r²SCAN+rVV10 predicts that the (100) surface of Ag₂HgSnTe₂S₂ (C2, monoclinic) has an ionization potential (IP) of 5.12 eV.